Computed values

Crystal & Space group & System & expt. & Method & Result \\
\hline
Ni$_2$SiO$_4$ & Fd$\bar{3}$m & - & density 5.35 g/cm³ (spinel, 298 K, X-ray) & r²SCAN+U & density 5.32 g/cm³; energy above competing phases -7 meV/atom \\
In4GeS4 & Pa-3 & temperature: 300 & - & Boltzmann equation in PET-MAD, on a structure that the potential relaxed and DFT didn't & mean lattice thermal conductivity at 300 K by the Boltzmann equation in a learned potential 3.90 W/(m K); lattice thermal conductivity in its best direction at 300 K by the Boltzmann equation in a learned potential 3.90 W/(m K); lattice thermal conductivity in its worst direction at 300 K by the Boltzmann equation in a learned potential 3.90 W/(m K); ratio of the best direction's lattice thermal conductivity to the worst's at 300 K by the Boltzmann equation in a learned potential 1.00; mean lattice thermal conductivity with one isotope of each element at 300 K by the Boltzmann equation in a learned potential 3.91 W/(m K); mean width of the phonons, as a share of their frequency, at 300 K by the Boltzmann equation in a learned potential 1.09 % \\